DFT results

compound  space group  case  functional  remark  result
NiPtCoFe  Pmmm  -  DFT-PBEsol  -  D(E) averaged from about 0.2 eV below to about 0.2 eV above EF 0.759 states/eV per atom; average band velocity magnitude at EF 3.585 10⁵ m/s; spin polarization around the Fermi energy -38.68 %; largest local spin magnetic moment μ_spin 2.847 μ_B
Pt5Os4  I4/mmm  -  AM05  -  D(E) averaged from about 0.2 eV below to about 0.2 eV above EF 0.973 states/eV per atom
W  Fd-3m  +2.25% biaxial strain parallel to (001), zero out-of-plane strain  DFT-PBEsol  -  D(E) averaged from about 0.2 eV below to about 0.2 eV above EF 1.431 states/eV per atom; E(ε) − E(0) 29.19 meV atom⁻¹; mean in-plane stress σ∥ (positive = tensile) 12.25 GPa
Li3PtNb2  Pmm2  -  OFR2  -  D(E) averaged from about 0.2 eV below to about 0.2 eV above EF 0.596 states/eV per atom
LaYCu2Si2  P-3m1  -  DFT-r2SCAN  -  D(E) averaged from about 0.2 eV below to about 0.2 eV above EF 0.317 states/eV per atom
U2N2Te  I4/mmm  +1.8% shear strain between [100] and [001]  DFT-PBEsol  -  D(E) averaged from about 0.2 eV below to about 0.2 eV above EF 1.451 states/eV per atom; spin polarization around the Fermi energy 97.96 %; largest local spin magnetic moment μ_spin 1.461 μ_B; E(ε) − E(0) 0.698 meV atom⁻¹; σ_shear 0.684 GPa
PbZnTe2  P4/mmm  -  WC  -  D(E) averaged from about 0.2 eV below to about 0.2 eV above EF 0.304 states/eV per atom; average band velocity magnitude at EF 5.643 10⁵ m/s
In2Ag3  Fddd  -  TASK  -  D(E) averaged from about 0.2 eV below to about 0.2 eV above EF 0.267 states/eV per atom
In5CoY  P4/mmm  +0.8% [001] uniaxial strain  DFT-r2SCAN  -  D(E) averaged from about 0.2 eV below to about 0.2 eV above EF 0.329 states/eV per atom; E(ε) − E(0) 0.485 meV atom⁻¹; uniaxial stress (tension positive) 0.841 GPa
SiSn  Fm-3m  -  DFT (LDA)  -  D(E) averaged from about 0.2 eV below to about 0.2 eV above EF 0.518 states/eV per atom; average band velocity magnitude at EF 12.95 10⁵ m/s; ΔE relative to P3m1 133.9 meV atom⁻¹
In4V  Im-3m  -  mBEEF  -  D(E) averaged from about 0.2 eV below to about 0.2 eV above EF 0.418 states/eV per atom; spin polarization around the Fermi energy -88.23 %; largest local spin magnetic moment μ_spin 1.165 μ_B
Al3NiCo4  P4mm  -  DFT-r2SCAN  -  D(E) averaged from about 0.2 eV below to about 0.2 eV above EF 0.471 states/eV per atom; spin polarization around the Fermi energy -26.63 %; largest local spin magnetic moment μ_spin 2.038 μ_B
NiCo3Mn4  I4/mmm  -  DFT-HSE06  -  D(E) averaged from about 0.2 eV below to about 0.2 eV above EF 0.589 states/eV per atom; spin polarization around the Fermi energy -62.67 %; largest local spin magnetic moment μ_spin 3.580 μ_B
SnAgCuAu  Ama2  -  DFT-r2SCAN  -  D(E) averaged from about 0.2 eV below to about 0.2 eV above EF 0.275 states/eV per atom
Mn3Ir  P63/mmc  -  MS-PBEl  -  D(E) averaged from about 0.2 eV below to about 0.2 eV above EF 1.038 states/eV per atom
Ba2FePbO6  Fm-3m  -  DFT-r2SCAN  not the ground state  D(E) averaged from about 0.2 eV below to about 0.2 eV above EF 0.126 states/eV per atom; spin polarization around the Fermi energy 68.14 %; largest local spin magnetic moment μ_spin 3.272 μ_B
Sr2Pd4As3  I-4m2  -  mBEEF  -  D(E) averaged from about 0.2 eV below to about 0.2 eV above EF 0.357 states/eV per atom
Sn3Ti3Ta2Zr  Amm2  -  BEEF-vdW  -  D(E) averaged from about 0.2 eV below to about 0.2 eV above EF 0.750 states/eV per atom
ordered Mo0.5W0.5Co2Ni  Cmmm  -1.2% (010) biaxial strain  r2SCAN+rVV10  -  D(E) averaged from about 0.2 eV below to about 0.2 eV above EF 1.053 states/eV per atom; E(ε) − E(0) 3.944 meV atom⁻¹; mean in-plane stress σ∥ (positive = tensile) -4.961 GPa
Fe2CoPd3Ni2  R3m  at 1.5 GPa  DFT-r2SCAN  -  D(E) averaged from about 0.2 eV below to about 0.2 eV above EF 0.919 states/eV per atom; spin polarization around the Fermi energy -66.57 %; largest local spin magnetic moment μ_spin 3.130 μ_B
VTaSiC3  P3m1  -  v2-sregTM  -  D(E) averaged from about 0.2 eV below to about 0.2 eV above EF 0.465 states/eV per atom
Ga4Ta2Sc  I4/mmm  -  HSEsol  -  D(E) averaged from about 0.2 eV below to about 0.2 eV above EF 0.282 states/eV per atom; Hill shear modulus 88.54 GPa; Hill-averaged Young's modulus 220.9 GPa; elastic tensor component C11 231.8 GPa; elastic tensor component C12 122.4 GPa; elastic tensor component C13 75.07 GPa
CdLaAu2Zn2  P-3m1  +1.5% uniaxial strain along [11-20]  DFT-PBEsol  -  D(E) averaged from about 0.2 eV below to about 0.2 eV above EF 0.542 states/eV per atom; E(ε) − E(0) 1.559 meV atom⁻¹; uniaxial stress (tension positive) 1.482 GPa
ScTaMoIr  F-43m  -  DFT-HSE06  -  D(E) averaged from about 0.2 eV below to about 0.2 eV above EF 0.881 states/eV per atom; average band velocity magnitude at EF 3.651 10⁵ m/s; Hill shear modulus 93.35 GPa; Hill-averaged Young's modulus 244.7 GPa; elastic tensor component C11 380.9 GPa; elastic tensor component C12 133.0 GPa
Nb8Re  I4/mmm  at 4 GPa  DFT-r2SCAN  -  D(E) averaged from about 0.2 eV below to about 0.2 eV above EF 1.060 states/eV per atom
NaCl-type GaTe  -  ε = +1% along [110], all other strain components zero  DFT-PBEsol  -  D(E) averaged from about 0.2 eV below to about 0.2 eV above EF 0.392 states/eV per atom; average band velocity magnitude at EF 11.62 10⁵ m/s; E(ε) − E(0) 0.467 meV atom⁻¹; uniaxial stress (tension positive) 0.806 GPa
Zr2Si  I4/mcm  -  rMS-RPBEl  -  D(E) averaged from about 0.2 eV below to about 0.2 eV above EF 0.517 states/eV per atom
MoTa6  I4/mmm  -  DFT-HSE06  -  D(E) averaged from about 0.2 eV below to about 0.2 eV above EF 0.918 states/eV per atom
In7Te  Fm-3m  +0.8% [111] uniaxial strain  DFT (LDA)  doubtful: the k-mesh, or the interpolation on it, may be too coarse  D(E) averaged from about 0.2 eV below to about 0.2 eV above EF 0.380 states/eV per atom
WAu7  I4/mmm  -  v2-sregTM  -  D(E) averaged from about 0.2 eV below to about 0.2 eV above EF 0.652 states/eV per atom
Al2La4O  I4/mmm  -  DFT (LDA)  -  D(E) averaged from about 0.2 eV below to about 0.2 eV above EF 0.877 states/eV per atom
OsV5Si2  P-4m2  -  HISS+SOC  -  D(E) averaged from about 0.2 eV below to about 0.2 eV above EF 0.327 states/eV per atom